Calculated properties

compound; symmetry; case; functional; remark; result
Ge replacing one P atom in isolated phosphorene; -; -; r2SCAN+rVV10; "depends on the cell's size; such values missed their lab check"; "transition level ε(+/0) measured from the VBM -0.26 eV; transition level ε(+/0) measured down from the CBM 1.29 eV; ε(+1/0) vs. vacuum -5.45 eV"
bare Mo(110) versus amorphous SiO2 with 4.1 OH per nm²; -; "initial uptake of MoCl5 after the inhibitor aniline (100 Pa; a full layer wherever it stays), precursor at 10 Pa"; transition-state theory on optB88-vdW//r2SCAN+rVV10 (no better than guessing on published processes); "r2SCAN+rVV10 missed its lab check on sticking probabilities; first steps on ideal surfaces, not a film's selectivity; one patch of a glass that a learned potential made; the slab has a lower form; this approach missed its lab check on selectivity; uptake on SiO2 may be too low"; "orders of magnitude by which uptake on Mo(110) is faster than on SiO₂ at 250 °C 0.0; orders of magnitude by which uptake on Mo(110) is faster than on SiO₂ at 550 °C -1.0"
ordered Hf₀.₅Zr₀.₅O₂; Pc; V_Zr defect, net spin 0 μB at charge 0 and 1 μB at charge -1; HSE06; "the same atoms are lower as another defect; a lower electronic state was found; from an extrapolated curve; such values missed their lab check"; relaxation energy in charge state -1, from the equilibrium geometry of charge state 0 4.52 eV
Cu(111) (clean surface); -; "reaction RuO4 → RuO4* (between the inhibitors) at a full inhibitor layer of butylphosphonic acid (bound by BuPO3H2 → PC4H10O3* + ½ H2; 5.4 per nm²), less one molecule per cell,, 1.48 nm² cell, gas at 10 Pa"; transition-state theory on r2SCAN+rVV10; "not checked against measurements; from a constrained structure, not a true saddle; the adsorbed precursor is ionized, so this holds only at about one per cell; the inhibitors move aside, over an unknown barrier; the reference layer relaxed to a lower form; the top may be a constrained point on the way into the layer; with estimated vibrations"; "log10(net TOF / s⁻¹) at 150 °C, without competing reactions 3.7; log10(net TOF / s⁻¹) at 250 °C, without competing reactions 3.2; log10(net TOF / s⁻¹) at 350 °C, without competing reactions 2.8"
decomposition of surface-bound CH₂CH(C)O to surface-bound CHCH(C)O and hydrogen adatom on Rh(211); -; -; rev-vdW-DF2; not checked against measurements; reaction energy E_rxn, non-interacting separate adsorbates 0.21 eV
non-crystalline In–Ga–Zn oxide with [In]:[Ga]:[Zn] = 5:1:6; -; "Zn atom (bonded to 4 O; 3.13 Å from the defect) at interstitial H (charge +1; as a hydroxyl; nearest metals Zn at 2.3 Å, Zn at 2.5 Å, In at 2.5 Å, In at 2.7 Å and In at 2.9 Å)"; r2SCAN; "such values missed their lab check; a learned potential made the glass"; "⁶⁷Zn NQCC (C_Q) -17.3 MHz; asymmetry parameter of the nuclear quadrupole interaction 0.72"
Ru(0001) with a terrace F coverage of 4.0 nm⁻²; -; etch step *RuO + *F → RuOF(g) (the Ru is an adatom, and takes F from the terrace), 1.01 nm² cell; r2SCAN+rVV10; "not checked against measurements; a structure isn't fully relaxed; the open-shell product is less sure"; "desorption energy of the volatile product 4.63 eV; E_des (from the most stable adsorbed form found) 5.20 eV"
a-SiOCN containing 11 at.% H (Si₄₀O₄₀N₁₈C₁₀H₁₄ cell); -; reaction Si-O + NH3 → Si-NH2 + H-O of one molecule with one Si-O bond, at one 1.62 Å bond picked as typical, with the attacked Si bonded to 3 O and 1 N, and the leaving O to 2 Si at an angle of 120° to the bond; rev-vdW-DF2 on r2SCAN+rVV10 geometries; "the same calculation in r2SCAN+rVV10 missed its lab check on reaction energies; the glass is a bond-switching model; the attacked bond doesn't fully break"; net reaction energy E_rxn (reference: molecule in vacuum and empty glass matrix, negative values favorable) 1.58 eV
single F-for-O substitution in a low-density model of amorphous InGaZnO₄ at 5.53 g/cm³; -; at an O site originally bonded to Ga at 1.83 Å, Zn at 1.98 Å, In at 2.16 Å, Zn at 2.49 Å; r2SCAN; "a learned potential made the glass; not checked against measurements; one site in one model"; "reaction energy Er for occupying the vacant O site from ½F₂ (charge state going from 0 to +1, electron chemical potential at the CBM, negative if downhill) -4.70 eV; reaction energy Er for occupying the vacant O site from ½F₂ (charge state going from +2 to +1, electron chemical potential at the CBM, negative if downhill) -5.30 eV"
ordered In₀.₁₂₅Al₀.₈₇₅N; Cm; W_In defect, an ordered alloy, with the pure elements as reservoirs; r2SCAN with HSE06 band edges; not checked against measurements; "formation energy ΔEf with the Fermi level at the center of the bandgap 0.97 eV; most stable charge state with the Fermi level at midgap 2 e"
H-terminated Si(110) (one H per top-layer Si atom); -; reaction B2H6 → B2H5* + H* (opening one of the surface's Si-Si bonds), 1.25 nm² cell; optB88-vdW//r2SCAN+rVV10; not checked against measurements; energy of the adsorbed products relative to the separated reactants 0.44 eV
the aqueous cleavage of the Si-Si bond of Si(SiH3)(OH)2-SiH3 (a cluster model of silicon) by water; -; 3 further explicit waters, in pure water, an alternative to the lowest path found, associative path; ωB97M-V/SMD//B3LYP-D4; this method missed its lab check; ΔG‡(25 °C, largest rise from reactants or any earlier minimum) 95.9 kJ mol⁻¹
isolated system of one neutral sulfur atom and one neutral krypton atom; -; lowest electronic state found; scalar-relativistic r2SCAN; -; "highest occupied molecular orbital (HOMO) energy at r = 0.2 Å -3.34 eV; highest occupied molecular orbital (HOMO) energy at r = 0.25 Å -4.39 eV; highest occupied molecular orbital (HOMO) energy at r = 0.3 Å -5.91 eV; highest occupied molecular orbital (HOMO) energy at r = 0.35 Å -4.57 eV; highest occupied molecular orbital (HOMO) energy at r = 0.4 Å -3.75 eV; highest occupied molecular orbital (HOMO) energy at r = 0.45 Å -2.98 eV"
gas-phase dissociation Zr(NCO)(OMe)3⁺ → Zr(NCO)(OMe)2⁺ + OCH3; -; -; ωB97M-V//ωB97X-D3(BJ); not checked against measurements; D(0 K) 1.81 eV
first intermediate in the aqueous cleavage of the Si-O bond of Si(OCH2CH3)3-OCH2CH3 by water; -; "3 further explicit waters, in pure water, associative path; at this point: adduct"; B3LYP-D4/C-PCM; -; length of the Si–O bond to the leaving group 2.152 angstrom
dangling bond of Si3≡C• type near the SiO₂/4H-SiC(112̄0) interface; -; 0.8 Å into the 4H-SiC from interface 2, total charge 0, reaction: C• + H2 → C-H + H; RPBE; "one path at one site in one model; the same calculation in HSE06 missed its lab check"; "ETS − EIS 0.89 eV; backward barrier 0.52 eV; ΔE_rxn 0.37 eV"
wurtzite-type ZnO with magnesium substituted on 50% of the cation sites; -; (0001) film at +2% biaxial strain, one quasi-random Zn24Mg24O48 cell; LDA; not checked against measurements; "basal-plane static dielectric constant at fixed strain 7.13; ε∥(0) for E ∥ c at fixed strain 8.86"
aqueous cleavage of the Si-O bond of SiH-O at a corner of the cage Si4O6, whose other corners bear H (a cluster model of hydrogen silsesquioxane) by OH⁻; -; 3 further explicit waters, etchant at 1 mol/L, associative path; ωB97M-V/C-PCM//B3LYP-D4; "this method missed its lab check; in ωB97M-V/SMD it lies below a neighboring minimum, so is no barrier from that side"; Gibbs free energy of TS2 (2 H transfers) relative to the separated reactants at 25 °C 24.3 kJ mol⁻¹
gas-phase reaction HCl + Si(OCH3)(OSiH3)3 → Si(OH)(OSiH3)3 + CH3Cl; -; "second reactant: a molecular model of a methoxy group; surface modeled: silica"; PBE0-D3(BJ)//ωB97X-D3(BJ); not checked against measurements; H(TS) − H(separated reactants) at 298 K on the singlet (S = 0) surface 219.3 kJ mol⁻¹
tetragonal ZrO₂:Al,Mo (P42/nmc, 12.5% Al and 6.25% Mo relative to all cations); -; stress-free, one quasi-random Zr26Al4Mo2O64 cell; r2SCAN+rVV10; "this method missed its lab check; the tetragonal cell is distorted, and is tetragonal only on average"; "orientationally averaged static dielectric constant, clamped cell 30.1; minimum principal value of the static relative permittivity tensor at fixed strain 19.4; intermediate principal component of the static permittivity tensor (clamped) 31.2; highest principal static k value at fixed strain 39.8"
gas-phase reaction InMe2Et → InHMe2 + C2H4; -; -; transition-state theory on CCSD(T)//PBE0-D3(BJ); not checked against measurements; "log10 k∞ (s⁻¹) at 200 °C -5.3; log10 k∞ (s⁻¹) at 300 °C -2.3; log10 k∞ (s⁻¹) at 400 °C -0.1"
dried amorphous SiO2, with strained, exposed Si and 1.4 free OH per nm²; -; N atom (bonded to 2 C and Si, and to Si of the surface) of intact adsorbed trimethyl(pyrrolidino)silane, coverage 0.69 per nm²; r2SCAN ΔSCF on r2SCAN+rVV10 geometries; "not checked against measurements; one small patch, and a learned potential made the glass; the surface is metastable, as it has a lower form"; "core-level N 1s binding-energy shift (relative to N bonded to 2 C and Si in gaseous SiMe3(NC4H8)) 2.56 eV; initial-state part of the N 1s shift (relative to N bonded to 2 C and Si in gaseous SiMe3(NC4H8)) 3.61 eV; final-state (screening) part of the N 1s shift (relative to N bonded to 2 C and Si in gaseous SiMe3(NC4H8)) -1.05 eV"
tantalum monocarbide; Fm3̄m; randomly distributed H_C substitutional defects, 5.8 per 100 lattice sites, or 12% of the C sites; r2SCAN on PBEsol geometries; -; "approximate percentage of the projected density of states at EF on Ta atoms 86 %; approximate percentage of the projected density of states at EF on C atoms 14 %; approximate percentage of the projected density of states at EF on H atoms 0.0 %"
WCl⁻ formation by electron attachment to gas-phase WSCl with loss of a neutral sulfur atom; -; -; r2SCAN-D4//ωB97X-D3(BJ); not checked against measurements; thermochemical threshold Eth(0 K) 4.38 eV
Ti at the Σ = 9 (114)[11̄0] symmetric tilt grain boundary in bcc Mo; -; 1.19 solute atoms per nm²; RPBE; the same calculation in r2SCAN missed its lab check; impurity segregation energy at its preferred segregation site, relative to its preferred site in bulk molybdenum (negative if bound) -0.26 eV
the gas-phase ion-pair formation e⁻ + TiBr → Ti⁺ + Br⁻ + e⁻; -; -; r2SCAN-D4//ωB97X-D3(BJ); not checked against measurements; thermochemical threshold Eth(0 K) 7.32 eV
bare (1̄11) surface of monoclinic HfO₂; -; "band of the rock of CH3 bonded to N (the 2nd highest in wavenumber of 3 such; 3 modes per cell) at the reacting site after the step SiMe3(NMe2) → SiMe3* + NMe2*, 1.3 nm² cell"; r2SCAN+rVV10; "such values missed their lab check in r2SCAN+rVV10; the product may have lower forms"; "ν̃_harm of the band's lowest-wavenumber component 1117 cm-1; highest harmonic frequency in the band 1141 cm-1"
disordered RuO2 layer on Ru(0001), with 3.8 OH per nm² (a model of ruthenium's native oxide) versus amorphous SiO2 with 4.1 OH per nm²; -; "initial uptake of HfCl4 after the inhibitor bis(dimethylamino)dimethylsilane (100 Pa; a full layer wherever it stays), precursor at 10 Pa"; transition-state theory on optB88-vdW//r2SCAN+rVV10 (no better than guessing on published processes); "r2SCAN+rVV10 missed its lab check on sticking probabilities; first steps on ideal surfaces, not a film's selectivity; one patch of a glass that a learned potential made; the slab has a lower form; this approach missed its lab check on selectivity; uptake on SiO2 is rough; uptake on oxidised Ru is rough"; log₁₀ of the uptake-rate ratio of oxidized Ru to SiO₂ at 150 °C -0.5
bixbyite indium(III) oxide; -; Feᵢ defect, charge +2, 4 unpaired electrons, no free-carrier scattering; HSE06 (partly with r2SCAN force constants) + T-matrix and Boltzmann transport; "the same calculation in r2SCAN missed its lab check on dopants that give free carriers; the defect's scattering is probably a little low; leaves out scattering by the defect's spin or reorientation; may not be converged in the phonon mesh; rough, as an atom is too loosely held to be harmonic; rough, as it relaxed to another structure than r2SCAN's; that move may be an artifact of one k-point"; "critical defect concentration for a 10% drop in κL at room temperature 6.1e+18 cm⁻³; critical defect concentration for a 50% drop in κL at room temperature 1.4e+20 cm⁻³"
electron-impact ion-pair formation from gas-phase Si(O)HBr giving rearranged Si(O)H⁺ and Br⁻; -; -; r2SCAN-D4//ωB97X-D3(BJ); not checked against measurements; thermochemical threshold Eth(0 K) 7.03 eV
gaseous ZnBrI; -; name: bromoiodozinc; B2GP-PLYP-D3(BJ)//ωB97X-D3(BJ); -; vertical ionization energy 9.95 eV
Ga₂O₃ in the amorphous phase; -; "O atom (bonded to 3 Ga; 2.75 Å from the defect) at interstitial H (charge +1; as a hydroxyl; nearest metals Ga at 2.4 Å, Ga at 2.5 Å, Ga at 3.0 Å, Ga at 3.3 Å and Ga at 3.4 Å)"; LAK on r2SCAN geometries; "such values missed their lab check; a learned potential made the glass; the sign means little, as η is near 1"; ¹⁷O quadrupolar coupling constant C_Q -4.69 MHz